Calculated properties

hafnium titanium bismuth antimonide (Hf₂Ti₂BiSb) (space group I4mm, tetragonal)
functional: DFT-r2SCAN
lowest q = 0 optical phonon frequency ν_opt (minus sign if imaginary): 56.76 1/cm

LuCuMgAs2 (space group P3m1)
functional: PET-MAD-S 1.6 (machine-learned potential)
lowest q = 0 optical phonon frequency ν_opt (minus sign if imaginary): 65.28 1/cm